Relaxed structures from a DFT study of H on As's site in Ga3AlAs4 (P-43m)

They can include metastable forms and reference structures, such as a clean host or a free molecule. Learned potentials proposed many of the starting structures, and made any amorphous part.

A periodic cell (Al6As23Ga18H, charge +2), relaxed in r2SCAN with forces of up to 0.19 eV/Å left:
48
Lattice="-5.6712 -5.6712 5.6712 -5.6712 5.6712 5.6712 -5.6712 0 -11.3425" pbc="T T T"
As -7.061 -1.375 -9.94
As -7.124 1.376 -7.065
Ga -8.264 -2.587 -5.954
Al -11.342 0.03 -5.665
Ga -8.55 2.844 -5.676
Al -11.262 -5.573 -5.601
Al -5.639 0.034 -5.643
H -10.308 -4.631 -4.683
As -9.926 1.419 -4.254
As -7.072 -1.411 -4.229
As -4.219 1.402 -4.222
Ga -11.349 2.85 -2.885
Ga -8.509 0.029 -2.85
Ga -2.801 -0.023 -2.806
Ga -5.64 2.814 -2.821
Ga -11.63 -2.578 -2.589
As -12.739 1.379 -1.46
As -7.07 -4.222 -1.41
As -15.615 -1.386 -1.389
As -9.887 -1.412 -1.408
As -4.25 -1.412 -1.41
As -7.084 1.412 -1.426
As -9.965 4.229 -1.395
Ga -8.511 -2.855 0.037
Al -11.309 0.036 0.018
Al -5.674 -0.003 0.002
Ga -8.471 2.824 0.015
As -12.72 -1.45 1.371
As -7.089 -1.421 1.412
As -9.89 1.415 1.432
As -4.277 1.43 1.424
As -7.073 4.263 1.418
Ga -5.702 -2.87 2.81
Ga -2.852 -0.004 2.788
Ga -11.291 2.827 2.83
Ga -8.486 -0.016 2.851
Ga -5.678 2.853 2.853
Ga -13.923 -0.27 3.077
As -4.312 -1.404 4.222
As -7.064 -4.26 4.275
As -9.921 -1.416 4.255
As -7.085 1.426 4.256
Ga -8.534 -2.876 5.646
Al -11.315 -0.002 5.684
Ga -8.481 2.859 5.662
As -7.13 -1.399 7.038
As -9.913 1.446 7.072
Ga -8.566 -0.003 8.493

A periodic cell (Al6As23Ga18H), relaxed in r2SCAN:
48
Lattice="-5.6712 -5.6712 5.6712 -5.6712 5.6712 5.6712 -5.6712 0 -11.3425" pbc="T T T"
Al -5.816 0.153 -11.162
As -7.124 -1.436 -9.854
Ga -8.577 -0.133 -8.369
As -7.17 1.373 -7.044
As -9.878 -1.656 -6.858
Al -5.611 -0.031 -5.757
Al -11.319 -0.06 -5.653
Ga -8.529 2.874 -5.647
Ga -8.373 -3.273 -5.304
As -6.995 -1.463 -4.301
As -9.917 1.403 -4.257
H -11.174 -4.231 -4.197
Ga -11.554 -2.956 -2.929
Ga -8.45 -0.054 -2.917
Ga -2.814 -0.006 -2.853
Ga -14.19 0.036 -2.779
Ga -11.275 2.879 -2.822
As -9.798 4.462 -1.661
As -9.878 -1.594 -1.609
As -7.069 1.395 -1.465
As -4.197 -1.407 -1.404
As -12.661 1.393 -1.428
As -15.647 -1.272 -1.268
Ga -8.451 -2.892 -0.064
Al -11.228 -0.106 -0.142
Ga -8.477 2.922 -0.135
Al -5.656 0.013 0.009
As -12.672 -1.417 1.333
As -9.873 1.425 1.299
As -9.898 -4.27 1.375
As -7.069 -1.44 1.393
As -7.064 4.264 1.394
As -4.265 1.396 1.514
Ga -14.036 0.386 2.37
Ga -11.324 -2.849 2.794
Ga -8.48 0.016 2.777
Ga -11.24 2.852 2.817
Ga -5.657 -2.828 2.876
Ga -5.677 2.896 2.902
As -9.922 -1.415 4.214
As -12.675 1.424 4.184
As -7.123 -4.224 4.261
As -7.058 1.389 4.265
Al -11.319 -0.002 5.64
Ga -8.569 -2.847 5.679
Ga -8.478 2.816 5.679
As -7.175 -1.401 7.081
As -9.93 1.426 7.097

A periodic cell (Al6As23Ga18H, charge -2), relaxed in r2SCAN with forces of up to 0.32 eV/Å left:
48
Lattice="-5.6712 -5.6712 5.6712 -5.6712 5.6712 5.6712 -5.6712 0 -11.3425" pbc="T T T"
As -6.914 -1.198 -9.96
Ga -8.487 0.002 -8.503
As -7.124 1.443 -7.074
Ga -8.898 -3.18 -5.743
Al -5.764 -0.043 -5.656
Ga -8.539 2.869 -5.698
Al -10.879 -4.928 -5.206
As -7.258 -1.558 -4.361
As -9.936 1.439 -4.268
As -4.251 1.376 -4.258
Ga -11.421 -3.19 -3.234
Ga -5.726 -2.809 -2.898
Ga -8.545 -0.068 -2.881
Ga -5.657 2.814 -2.864
Ga -11.358 2.872 -2.867
Ga -14.177 0.013 -2.829
Ga -2.768 0.045 -2.773
As -10.033 -1.572 -1.61
As -7.115 -4.259 -1.456
As -12.752 1.453 -1.465
As -4.265 -1.391 -1.431
As -7.11 1.401 -1.45
As -9.936 4.221 -1.362
As -15.624 -1.192 -1.243
Ga -8.582 -2.829 -0.08
Al -11.343 -0.047 -0.129
Al -5.669 0.052 0.01
Ga -8.496 2.821 0.024
As -12.709 -1.451 1.38
As -7.146 -1.394 1.357
As -9.956 1.391 1.377
As -4.245 1.486 1.446
As -7.061 4.287 1.432
H -15.173 0.47 1.849
Ga -5.726 -2.777 2.813
Ga -8.522 0.034 2.82
Ga -14.137 -0.153 2.865
Ga -5.615 2.962 2.928
As -9.953 -1.389 4.23
As -4.29 -1.37 4.203
As -7.097 1.487 4.241
As -6.995 -4.21 4.346
Ga -8.512 -2.784 5.632
Al -5.697 0.03 5.646
Al -11.327 0.061 5.668
Ga -8.419 2.971 5.708
As -7.134 -1.371 7.06
As -9.901 1.499 7.084

A periodic cell (Al6As23Ga18H, charge -1, atomic moments summing to 0.5 μB), relaxed in r2SCAN with forces of up to 0.22 eV/Å left:
48
Lattice="-5.6712 -5.6712 5.6712 -5.6712 5.6712 5.6712 -5.6712 0 -11.3425" pbc="T T T"
As -6.949 -1.227 -9.94
Ga -8.489 0.01 -8.499
As -7.085 1.449 -7.122
Ga -8.826 -3.004 -5.687
Al -5.731 -0.018 -5.676
Ga -8.513 2.869 -5.702
Al -10.952 -5.066 -5.229
As -7.221 -1.5 -4.329
As -9.933 1.444 -4.263
As -4.238 1.379 -4.257
Ga -11.362 -3.069 -3.228
Ga -5.714 -2.821 -2.888
Ga -8.536 -0.034 -2.861
Ga -2.774 0.028 -2.779
Ga -5.639 2.799 -2.848
Ga -11.367 2.871 -2.845
As -10.015 -1.536 -1.592
As -4.276 -1.386 -1.428
As -12.8 1.45 -1.424
As -7.101 1.406 -1.435
As -9.935 4.214 -1.362
As -15.616 -1.205 -1.248
Ga -8.574 -2.835 -0.078
Al -11.35 -0.038 -0.102
Al -5.675 0.045 0.022
Ga -8.489 2.823 0.028
As -12.682 -1.479 1.384
As -7.142 -1.406 1.364
As -9.948 1.394 1.381
As -7.06 4.293 1.427
As -4.256 1.488 1.458
H -15.191 0.338 1.73
Ga -5.734 -2.804 2.811
Ga -14.145 -0.192 2.83
Ga -8.52 0.024 2.822
Ga -5.636 2.964 2.925
As -9.947 -1.393 4.235
As -4.321 -1.363 4.207
As -12.813 1.403 4.184
As -7.102 1.488 4.241
As -7.004 -4.228 4.348
Ga -8.519 -2.798 5.638
Al -11.34 0.059 5.648
Al -5.706 0.054 5.654
Ga -8.441 2.963 5.686
As -7.14 -1.36 7.048
As -9.91 1.495 7.071
Ga -8.522 0.018 8.514

A periodic cell (Al6As23Ga18H, charge +1, atomic moments summing to 0.5 μB), relaxed in r2SCAN:
48
Lattice="-5.6712 -5.6712 5.6712 -5.6712 5.6712 5.6712 -5.6712 0 -11.3425" pbc="T T T"
As -7.064 -1.375 -9.915
As -7.14 1.382 -7.075
Ga -8.482 -2.932 -5.723
Al -5.668 0.004 -5.678
Ga -8.542 2.849 -5.692
Al -11.352 -5.455 -5.518
As -7.081 -1.462 -4.302
As -9.905 1.397 -4.286
H -10.96 -4.21 -4.158
Ga -11.501 -2.951 -2.942
Ga -8.49 -0.041 -2.886
Ga -11.313 2.829 -2.902
Ga -5.635 2.8 -2.855
Ga -14.172 -0.001 -2.824
Ga -2.8 -0.019 -2.824
As -9.927 -1.55 -1.568
As -12.693 1.402 -1.48
As -7.083 1.394 -1.458
As -4.242 -1.415 -1.428
As -9.93 4.251 -1.444
As -15.621 -1.284 -1.308
Al -11.279 -0.042 -0.112
Ga -8.518 -2.848 -0.03
Al -5.662 0.015 -0.004
Ga -8.461 2.82 -0.012
As -12.688 -1.457 1.331
As -9.888 -4.28 1.403
As -7.092 -1.423 1.377
As -9.899 1.38 1.363
As -4.263 1.441 1.449
As -7.059 4.269 1.405
Ga -5.682 -2.834 2.806
Ga -8.482 -0.003 2.815
Ga -2.868 -0.038 2.849
Ga -11.289 2.839 2.772
Ga -5.667 2.894 2.885
Ga -13.86 -0.251 3.043
As -9.93 -1.41 4.222
As -7.086 -4.215 4.258
As -4.274 -1.466 4.265
As -7.075 1.424 4.251
As -12.692 1.454 4.252
Ga -8.549 -2.834 5.646
Al -11.288 0.008 5.679
Al -5.67 -0.012 5.657
Ga -8.474 2.86 5.658
As -7.132 -1.415 7.045
As -9.888 1.44 7.091

A periodic cell (Al6As23Ga18H, charge -4), relaxed in r2SCAN with forces of up to 0.11 eV/Å left:
48
Lattice="-5.6712 -5.6712 5.6712 -5.6712 5.6712 5.6712 -5.6712 0 -11.3425" pbc="T T T"
As -7.045 -1.307 -9.952
Ga -8.499 0.003 -8.432
As -7.047 1.477 -7.113
As -9.874 -1.441 -7.006
Al -11.333 0.006 -5.671
Al -5.754 -0.027 -5.658
Ga -8.472 2.888 -5.69
Al -11.108 -5.396 -5.483
Ga -8.921 -3.395 -5.307
As -7.193 -1.49 -4.291
As -9.924 1.479 -4.256
As -12.656 -1.468 -4.222
Ga -10.952 -3.385 -3.236
Ga -5.72 -2.781 -2.827
Ga -14.069 -0.005 -2.841
Ga -8.52 -0.014 -2.847
Ga -2.81 0.081 -2.829
Ga -11.353 2.894 -2.802
As -9.966 -1.483 -1.514
As -9.9 4.382 -1.455
As -7.091 -4.225 -1.402
As -4.245 -1.362 -1.426
As -15.605 -1.323 -1.404
As -12.772 1.475 -1.379
As -7.101 1.465 -1.429
Al -11.341 -0.033 -0.075
Ga -8.511 -2.771 -0.03
Al -5.668 0.067 -0.004
Ga -8.561 2.906 -0.038
H -15.635 -0.084 1.344
As -9.955 -4.215 1.408
As -7.088 -1.352 1.428
As -9.953 1.451 1.394
As -4.232 1.454 1.423
As -7.088 4.29 1.408
As -12.815 -1.29 1.45
Ga -14.466 0.475 2.561
Ga -11.381 -2.75 2.791
Ga -8.517 0.079 2.841
Ga -5.631 2.904 2.843
Ga -5.637 -2.755 2.872
As -7.029 -4.225 4.286
As -9.93 -1.369 4.263
As -7.075 1.48 4.263
Ga -8.454 -2.773 5.675
Al -11.337 0.082 5.683
Ga -8.48 2.919 5.707
As -9.882 1.458 7.111

A periodic cell (Al6As23Ga18H, charge -3, atomic moments summing to 0.5 μB), relaxed in r2SCAN:
48
Lattice="-5.6712 -5.6712 5.6712 -5.6712 5.6712 5.6712 -5.6712 0 -11.3425" pbc="T T T"
As -7.099 -1.347 -9.912
Ga -8.527 -0.03 -8.392
As -7.067 1.474 -7.128
As -9.889 -1.487 -6.936
Al -11.349 0.014 -5.653
Al -5.71 0.012 -5.695
Ga -8.493 2.882 -5.706
Al -11.192 -5.424 -5.365
Ga -8.715 -3.273 -5.237
As -7.124 -1.43 -4.29
As -9.928 1.48 -4.254
As -12.724 -1.415 -4.216
Ga -11.135 -3.298 -3.324
Ga -8.51 -0.002 -2.855
Ga -5.686 -2.772 -2.841
Ga -14.13 0.019 -2.803
Ga -2.8 0.075 -2.809
Ga -11.349 2.901 -2.799
As -9.957 -1.515 -1.573
As -7.097 -4.221 -1.459
As -9.88 4.407 -1.499
As -4.241 -1.364 -1.414
As -15.64 -1.297 -1.358
As -12.76 1.472 -1.372
As -7.099 1.461 -1.421
Ga -8.503 -2.78 -0.058
Al -11.308 -0.05 -0.113
Al -5.668 0.064 0.014
Ga -8.546 2.93 -0.05
As -9.922 -4.212 1.405
As -7.087 -1.373 1.425
As -12.754 -1.348 1.392
H -15.625 -0.12 1.373
As -9.942 1.451 1.365
As -7.087 4.303 1.412
As -4.239 1.449 1.456
Ga -14.33 0.373 2.436
Ga -11.362 -2.781 2.804
Ga -8.512 0.072 2.821
Ga -5.657 -2.77 2.9
Ga -5.643 2.919 2.857
As -7.037 -4.224 4.333
As -9.936 -1.368 4.251
As -7.079 1.472 4.258
Ga -8.487 -2.765 5.688
Al -11.355 0.076 5.659
Ga -8.499 2.89 5.703
As -9.922 1.46 7.115

A periodic cell (Al6As23Ga18H, charge +2), relaxed in r2SCAN with forces of up to 0.26 eV/Å left:
48
Lattice="-5.6712 -5.6712 5.6712 -5.6712 5.6712 5.6712 -5.6712 0 -11.3425" pbc="T T T"
As -7.121 1.431 -7.093
Ga -8.275 -2.544 -5.947
Al -5.717 0.047 -5.652
Ga -8.55 2.818 -5.671
As -9.951 1.405 -4.264
As -7.109 -1.396 -4.204
As -4.285 1.429 -4.242
H -10.52 -3.878 -3.848
Ga -11.357 -2.913 -2.907
Ga -11.341 2.823 -2.874
Ga -8.575 0.01 -2.804
Ga -2.895 -0.011 -2.832
Ga -5.697 2.82 -2.81
As -9.985 -1.463 -1.456
As -7.108 -4.204 -1.386
As -4.304 -1.416 -1.408
As -12.767 1.393 -1.443
As -7.136 1.417 -1.414
As -10.006 4.24 -1.381
Ga -8.573 -2.809 0.019
Al -11.35 -0.011 -0.012
Al -5.726 0 0.007
Ga -8.522 2.824 0.031
As -12.779 -1.437 1.385
As -7.131 -1.417 1.423
As -9.944 1.389 1.411
As -4.313 1.428 1.421
As -7.126 4.271 1.433
As -1.494 -1.423 1.477
Ga -5.716 -2.859 2.803
Ga -11.33 2.808 2.817
Ga -5.731 2.832 2.843
Ga -8.538 -0.011 2.854
Ga -2.9 0.05 2.856
Ga -13.954 -0.258 3.114
As -7.168 -4.201 4.249
As -4.358 -1.399 4.242
As -9.974 -1.408 4.264
As -7.133 1.422 4.269
As -4.271 4.268 4.27
Al -5.958 5.485 5.483
Ga -8.58 -2.805 5.704
Al -11.37 0.001 5.693
Al -5.743 0.013 5.703
Ga -8.56 2.83 5.666
As -7.12 -1.434 7.105
As -9.953 1.414 7.098
Ga -8.543 -0.005 8.49

A periodic cell (Al6As23Ga18H, charge +1, atomic moments summing to 0.4 μB), relaxed in r2SCAN:
48
Lattice="-5.6712 -5.6712 5.6712 -5.6712 5.6712 5.6712 -5.6712 0 -11.3425" pbc="T T T"
As -7.088 -1.407 -9.861
Ga -8.542 -0.038 -8.452
As -9.958 -1.488 -7.024
As -7.13 1.38 -7.05
Ga -8.285 -2.771 -5.778
Al -5.612 0.011 -5.688
Ga -8.517 2.856 -5.661
Al -11.346 -0.003 -5.636
Al -11.387 -5.499 -5.464
As -9.899 1.405 -4.255
H -10.998 -4.188 -4.176
As -7.011 -1.416 -4.241
Ga -11.502 -2.945 -2.923
Ga -8.486 -0.024 -2.853
Ga -14.204 -0.002 -2.799
Ga -2.795 -0.021 -2.812
Ga -11.287 2.844 -2.846
Ga -5.631 2.801 -2.836
As -9.91 -1.554 -1.553
As -12.678 1.369 -1.453
As -9.872 4.294 -1.468
As -4.227 -1.413 -1.402
As -7.068 1.397 -1.429
As -15.624 -1.29 -1.269
Al -11.26 -0.074 -0.066
Ga -8.479 -2.858 -0.028
Al -5.656 0.008 0.024
Ga -8.452 2.849 -0.015
As -9.866 -4.268 1.421
As -12.673 -1.466 1.366
As -7.076 -1.433 1.408
As -9.88 1.392 1.369
As -7.049 4.266 1.428
As -4.262 1.436 1.482
Ga -5.687 -2.868 2.835
Ga -14.012 -0.036 2.801
Ga -8.477 -0.005 2.827
Ga -11.265 2.813 2.825
Ga -5.665 2.894 2.915
As -9.921 -1.414 4.239
As -12.7 1.427 4.242
As -7.09 -4.233 4.297
As -7.07 1.415 4.272
Ga -8.548 -2.832 5.675
Al -11.306 -0.001 5.675
Ga -8.475 2.847 5.678
As -7.143 -1.406 7.082
As -9.902 1.43 7.1

A periodic cell (Al6As23Ga18H), relaxed in r2SCAN with forces of up to 0.18 eV/Å left:
48
Lattice="-5.6712 -5.6712 5.6712 -5.6712 5.6712 5.6712 -5.6712 0 -11.3425" pbc="T T T"
As -7.049 -1.31 -9.923
Ga -8.545 -0.031 -8.452
As -7.164 1.413 -7.047
Ga -8.483 -2.942 -5.818
Ga -8.579 2.862 -5.688
Al -5.737 0.003 -5.647
Al -11.222 -5.187 -5.259
H -9.429 -4.118 -5.231
As -7.144 -1.508 -4.293
As -9.916 1.395 -4.267
As -4.236 1.373 -4.24
Ga -11.439 -3.318 -3.197
Ga -11.33 2.85 -2.924
Ga -8.55 -0.085 -2.843
Ga -14.182 -0.047 -2.791
Ga -2.797 -0.001 -2.763
Ga -5.663 2.794 -2.842
As -10.019 -1.634 -1.611
As -12.667 1.399 -1.512
As -7.048 -4.213 -1.371
As -4.27 -1.418 -1.404
As -7.114 1.382 -1.438
As -9.965 4.248 -1.404
As -15.675 -1.217 -1.214
Al -11.289 -0.075 -0.125
Ga -8.579 -2.817 -0.022
Al -5.678 0.028 0.036
Ga -8.479 2.82 0.019
As -12.726 -1.443 1.359
As -7.119 -1.422 1.403
As -9.925 1.365 1.375
As -4.271 1.458 1.484
As -7.075 4.267 1.45
Ga -5.712 -2.847 2.834
Ga -8.504 0.006 2.845
Ga -11.324 2.822 2.789
Ga -5.657 2.919 2.952
Ga -13.881 -0.261 3.107
As -9.964 -1.406 4.246
As -7.063 -4.22 4.337
As -4.305 -1.452 4.271
As -7.092 1.426 4.286
Ga -8.553 -2.806 5.667
Al -11.304 0.015 5.722
Al -5.71 -0.032 5.71
Ga -8.475 2.881 5.7
As -7.124 -1.463 7.109
As -9.886 1.438 7.128

A periodic cell (Al6As23Ga18H), relaxed in r2SCAN:
48
Lattice="-5.6712 -5.6712 5.6712 -5.6712 5.6712 5.6712 -5.6712 0 -11.3425" pbc="T T T"
Ga -8.608 -0.081 -8.354
As -7.179 1.433 -7.085
As -9.972 -1.573 -6.889
Al -5.678 0.062 -5.729
Ga -8.577 2.889 -5.684
Ga -8.318 -2.959 -5.552
Al -11.402 -0.031 -5.59
Al -11.492 -5.312 -5.287
H -8.684 -4.239 -4.326
As -9.935 1.422 -4.251
As -7.013 -1.386 -4.249
Ga -11.468 -3.309 -3.284
Ga -11.327 2.887 -2.864
Ga -14.23 -0.008 -2.754
Ga -8.535 -0.045 -2.842
Ga -2.85 0.021 -2.809
Ga -5.69 2.833 -2.843
As -9.987 -1.641 -1.654
As -9.89 4.406 -1.553
As -7.035 -4.187 -1.414
As -4.255 -1.383 -1.379
As -12.683 1.399 -1.449
As -7.116 1.414 -1.43
As -15.723 -1.189 -1.178
Al -11.254 -0.106 -0.15
Ga -8.498 2.913 -0.057
Ga -8.539 -2.807 -0.042
Al -5.698 0.044 0.055
As -12.703 -1.427 1.33
As -9.918 1.417 1.326
As -9.924 -4.237 1.41
As -7.109 -1.416 1.431
As -7.099 4.289 1.442
As -1.497 -1.386 1.495
As -4.31 1.444 1.542
Ga -13.974 0.109 2.714
Ga -8.521 0.031 2.823
Ga -11.273 2.86 2.823
Ga -5.72 -2.852 2.89
Ga -5.703 2.941 2.968
As -9.98 -1.386 4.245
As -7.171 -4.21 4.311
As -7.106 1.419 4.3
Ga -8.605 -2.795 5.704
Al -11.349 0.025 5.694
Ga -8.521 2.852 5.707
As -7.178 -1.434 7.14
As -9.943 1.436 7.134

A periodic cell (Al6As23Ga18H, charge -1, atomic moments summing to 0.5 μB), relaxed in r2SCAN with forces of up to 0.17 eV/Å left:
48
Lattice="-5.6712 -5.6712 5.6712 -5.6712 5.6712 5.6712 -5.6712 0 -11.3425" pbc="T T T"
As -6.953 -1.252 -9.95
Ga -8.521 -0.062 -8.468
As -9.917 -1.509 -7.027
As -7.195 1.39 -6.998
Al -5.729 -0.089 -5.668
Ga -8.784 -3.389 -5.556
Ga -8.558 2.879 -5.634
Al -11.025 -5.209 -5.451
As -7.217 -1.6 -4.342
As -4.278 1.375 -4.259
As -9.956 1.425 -4.236
H -11.164 -4.056 -3.955
Ga -5.68 -2.814 -2.858
Ga -8.508 -0.073 -2.908
Ga -11.579 -2.899 -2.839
Ga -14.181 0.024 -2.83
Ga -2.798 0.02 -2.808
Ga -11.345 2.9 -2.829
As -9.944 -1.538 -1.527
As -12.724 1.41 -1.451
As -7.106 1.394 -1.464
As -9.886 4.357 -1.502
As -4.241 -1.398 -1.422
As -15.621 -1.28 -1.317
Al -11.311 -0.052 -0.091
Ga -8.502 2.881 -0.063
Ga -8.521 -2.888 -0.04
Al -5.674 0.028 -0.004
As -12.727 -1.409 1.382
As -7.127 -1.406 1.373
As -9.927 1.43 1.356
As -7.067 4.283 1.409
As -4.261 1.431 1.464
Ga -14.213 0.209 2.572
Ga -11.35 -2.835 2.811
Ga -5.707 -2.782 2.83
Ga -8.514 0.034 2.806
Ga -5.663 2.909 2.889
As -9.933 -1.403 4.234
As -12.742 1.413 4.219
As -7.033 -4.225 4.298
As -7.08 1.438 4.258
Ga -8.532 -2.839 5.649
Al -11.312 0.041 5.663
Al -5.656 -0.012 5.657
Ga -8.425 2.928 5.694
As -7.153 -1.387 7.057
As -9.902 1.491 7.091

A periodic cell (Al6As23Ga18H, charge -2), relaxed in r2SCAN with forces of up to 0.34 eV/Å left:
48
Lattice="-5.6712 -5.6712 5.6712 -5.6712 5.6712 5.6712 -5.6712 0 -11.3425" pbc="T T T"
As -7.081 -1.389 -9.895
Ga -8.523 -0.069 -8.378
As -7.134 1.424 -7.013
As -9.837 -1.602 -6.898
Al -5.701 -0.024 -5.671
Al -11.301 -0.09 -5.614
Ga -8.5 2.892 -5.61
Ga -8.446 -3.261 -5.323
H -10.664 -4.524 -4.994
As -12.593 -1.599 -4.16
As -7.056 -1.439 -4.222
As -9.915 1.421 -4.232
Ga -8.859 -4.809 -3.157
Ga -2.906 0.031 -2.888
Ga -11.006 -3.259 -2.767
Ga -5.643 -2.804 -2.777
Ga -14.065 -0.066 -2.844
Ga -8.482 -0.012 -2.817
Ga -11.291 2.886 -2.806
As -9.883 4.461 -1.553
As -7.101 -4.203 -1.411
As -15.595 -1.382 -1.401
As -9.89 -1.424 -1.383
As -4.225 -1.387 -1.379
As -12.686 1.414 -1.434
As -7.085 1.461 -1.412
Al -0.114 0.034 -0.094
Ga -8.552 2.935 -0.082
Ga -8.45 -2.782 0.046
Al -11.331 -0.031 0.004
Al -5.664 0.044 0.022
As -9.985 -4.192 1.397
As -9.917 1.461 1.403
As -7.102 4.267 1.414
As -7.036 -1.381 1.48
As -12.901 -1.217 1.475
As -4.239 1.403 1.479
Ga -11.426 -2.723 2.797
Ga -5.612 -2.835 2.895
Ga -8.501 0.045 2.857
Ga -5.669 2.851 2.864
As -7.176 -4.235 4.172
As -9.926 -1.403 4.278
As -7.047 1.398 4.313
Ga -8.473 -2.826 5.713
Al -11.364 0.029 5.66
Ga -8.478 2.846 5.711
As -9.886 1.39 7.103

A periodic cell (Al6As23Ga18H, charge +2), relaxed in r2SCAN with forces of up to 0.10 eV/Å left:
48
Lattice="-5.6712 -5.6712 5.6712 -5.6712 5.6712 5.6712 -5.6712 0 -11.3425" pbc="T T T"
As -7.13 1.37 -7.092
Ga -8.215 -2.565 -5.988
Al -5.631 0.037 -5.676
Ga -8.542 2.851 -5.7
Al -11.397 -5.513 -5.517
H -10.81 -4.354 -4.356
As -7.04 -1.413 -4.25
As -9.907 1.4 -4.285
Ga -8.505 0.001 -2.864
Ga -11.317 2.829 -2.908
Ga -11.516 -2.838 -2.849
Ga -2.818 -0.035 -2.818
Ga -5.635 2.793 -2.842
As -9.908 -1.507 -1.521
As -12.71 1.373 -1.475
As -4.256 -1.427 -1.419
As -7.081 1.395 -1.442
As -9.944 4.225 -1.419
As -15.637 -1.304 -1.31
Al -11.282 -0.028 -0.052
Ga -8.509 -2.848 -0.008
Al -5.672 -0.001 0.004
Ga -8.458 2.812 0.003
As -12.698 -1.469 1.342
As -9.878 -4.27 1.418
As -7.085 -1.436 1.394
As -1.433 -1.409 1.43
As -9.881 1.376 1.383
As -4.287 1.449 1.442
As -7.074 4.26 1.417
Ga -5.707 -2.892 2.8
Ga -8.479 -0.027 2.831
Ga -2.884 -0.016 2.809
Ga -11.271 2.799 2.794
Ga -5.682 2.887 2.892
Ga -13.853 -0.31 3.094
As -9.936 -1.417 4.231
As -4.331 -1.435 4.234
As -7.108 -4.248 4.264
As -12.714 1.445 4.253
As -7.087 1.414 4.254
Ga -8.56 -2.851 5.641
Al -11.313 -0.013 5.68
Al -5.691 0.009 5.683
Ga -8.494 2.837 5.652
As -7.146 -1.418 7.045
As -9.91 1.423 7.073
Ga -8.554 -0.009 8.511

A periodic cell (Al6As23Ga18H), relaxed in r2SCAN with forces of up to 0.13 eV/Å left:
48
Lattice="-5.6712 -5.6712 5.6712 -5.6712 5.6712 5.6712 -5.6712 0 -11.3425" pbc="T T T"
As -6.913 -1.237 -9.999
Ga -8.48 -0.062 -8.51
As -9.909 -1.482 -7.101
As -7.185 1.391 -7.007
Ga -8.828 -3.322 -5.71
Ga -8.598 2.852 -5.678
Al -5.752 -0.063 -5.641
Al -10.968 -5.191 -5.508
As -7.237 -1.615 -4.375
As -9.937 1.395 -4.259
As -4.245 1.351 -4.263
H -11.047 -4.121 -3.864
Ga -5.659 -2.798 -2.915
Ga -8.494 -0.087 -2.914
Ga -14.143 -0.012 -2.867
Ga -11.358 2.856 -2.914
Ga -11.545 -2.93 -2.849
Ga -2.758 -0.008 -2.811
As -9.951 -1.534 -1.532
As -12.721 1.42 -1.495
As -7.088 1.381 -1.482
As -4.229 -1.411 -1.445
As -15.609 -1.291 -1.365
As -9.956 4.253 -1.437
Al -11.3 -0.007 -0.12
Ga -8.547 -2.865 -0.025
Al -5.653 0.015 -0.022
Ga -8.464 2.82 -0.03
As -12.706 -1.447 1.325
As -7.11 -1.415 1.355
As -9.915 1.404 1.367
As -4.232 1.415 1.431
As -7.038 4.264 1.391
Ga -11.312 -2.863 2.806
Ga -5.683 -2.799 2.788
Ga -8.489 0.013 2.805
Ga -5.63 2.878 2.859
Ga -13.868 -0.254 3.059
As -9.913 -1.419 4.22
As -7.058 1.429 4.234
As -7.002 -4.223 4.275
As -12.691 1.456 4.261
Ga -8.507 -2.854 5.63
Al -5.643 -0.028 5.628
Al -11.258 0.023 5.678
Ga -8.398 2.924 5.661
As -7.106 -1.425 7.033
As -9.853 1.483 7.074

A periodic cell (Al6As23Ga18H, charge -1, atomic moments summing to 0.5 μB), relaxed in r2SCAN with forces of up to 0.14 eV/Å left:
48
Lattice="-5.6712 -5.6712 5.6712 -5.6712 5.6712 5.6712 -5.6712 0 -11.3425" pbc="T T T"
As -7.109 -1.431 -9.883
Ga -8.466 0.026 -8.45
As -6.933 1.509 -7.254
As -9.936 -1.359 -7.049
Ga -8.445 2.787 -5.76
Al -5.686 0.064 -5.707
Al -11.202 5.657 -5.423
Ga -8.876 -2.835 -5.269
As -7.107 -1.332 -4.269
As -9.922 1.465 -4.255
Ga -11.018 -2.899 -3.347
Ga -5.705 -2.775 -2.878
Ga -2.77 0.045 -2.772
Ga -14.168 0.055 -2.804
Ga -8.488 0.06 -2.814
Ga -11.421 2.783 -2.766
As -7.197 -4.25 -1.555
As -9.952 -1.411 -1.518
As -15.579 -1.367 -1.376
As -4.265 -1.381 -1.419
As -7.068 1.469 -1.389
As -9.968 4.237 -1.403
As -12.923 1.508 -1.263
Ga -8.539 -2.794 -0.061
Al -11.373 0.019 -0.085
Al -5.659 0.042 0.028
Ga -8.507 2.868 0.021
As -12.702 -1.47 1.347
As -9.878 -4.241 1.424
As -7.094 -1.408 1.403
As -9.957 1.432 1.39
As -4.224 1.453 1.442
As -7.078 4.307 1.416
H -15.524 0.15 1.476
Ga -14.248 -0.173 2.692
Ga -11.308 -2.829 2.835
Ga -8.517 0.031 2.806
Ga -5.649 2.902 2.835
Ga -5.657 -2.792 2.868
As -9.92 -1.384 4.248
As -7.106 1.485 4.209
As -6.971 -4.242 4.39
Al -11.393 0.053 5.606
Al -5.7 0.085 5.645
Ga -8.476 -2.773 5.698
Ga -8.524 2.863 5.662
As -7.085 -1.32 7.079
As -9.962 1.444 7.07
